Simulation summary

crystal & space group & case & functional & result \\
\hline
Hg10GeTcSe4S8 & Pc & - & HSE06 & calculated minimum direct energy gap 0.91 eV \\
gamma-gallium(II) selenide & R3m & - & the study of doping limits (r2SCAN+rVV10, against HSE06's band edges) & n-type doping limit below the conduction band minimum -0.07 eV; p-type doping limit relative to the valence band maximum -0.84 eV \\
manganese disilicide (MnSi2) & P4/mmm & (101) facet & r2SCAN & surface energy σ 1.6 J/m^2 \\
NbTa3Li4O12 & R3 & - & r2SCAN & incompressibility 129 GPa \\
KNi2TiO7As & R-3 & - & r2SCAN+U & maximum local moment m_max 1.72 μB; saturation magnetisation μ_0M_s 0.00 T; E(lowest non-FM order) − E(FM) -1 meV per magnetic atom \\
HgNa2SiS4 & I-4 & - & HSE06 & calculated bandgap energy 3.2 eV \\
AlGaS3 & Cmc21 & (010) facet & r2SCAN+rVV10 & surface energy σ 0.1 J/m^2 \\
Cu6Ge5O14(BO3)F & P1 & - & r2SCAN+U & E_f -1.5 eV per atom \\
ThCuCsTe3 & Cmcm & - & HSE06 & calculated minimum direct energy gap 1.81 eV; bandgap calculated with spin–orbit coupling (SOC) 1.54 eV \\
HfSc3N4 & Cmmm & - & r2SCAN & calculated bandgap energy 0.0 eV \\
SrSnAs2 & C2/c & - & r2SCANh & net magnetization 0.0 μB/atom \\
SiP2O7 & P63/m & - & HSE06 & calculated bandgap energy 8.2 eV \\